HLE17 predicts that Sn3SiO8 (R-3, No. 148) has an electron band mass of 0.21 mₑ.

HSE06 predicts that Ge3Te4 (R-3m, No. 166) (remark: doubtful) has a density of states within about 0.2 eV of the Fermi energy of 0.515 states/eV per atom.